Computed values

ωB97M-V//ωB97X-D3(BJ) predicts that In(CH3)3 + Si2Cl6 → In(SiCl3)(CH3)2 + SiCl3CH3 (silylation, gas phase) (remark: not checked against measurements; a lower saddle may exist) has a transition-state enthalpy at 298 K (relative to the separated reactants, singlet path, step 2 of 2) of 38.3 kJ/mol. PBEsol on r²SCAN geometries gives iron impurity atoms dissolved in cubic ZrN (Fm-3m) (chemical potentials bounded by the elemental phases or spontaneous vacancy formation, competing compounds not considered) (remark: the same calculation in r2SCAN missed its lab check) an equilibrium activation energy of diffusion by Zr vacancies, from its most stable site (Zr-rich) of 6.79 eV, an equilibrium activation energy of diffusion by N vacancies, from its most stable site (Zr-rich) of 2.69 eV, an equilibrium activation energy of diffusion by Zr vacancies, from its most stable site (N-rich) of 2.90 eV and an equilibrium activation energy of diffusion by N vacancies, from its most stable site (N-rich) of 10.69 eV.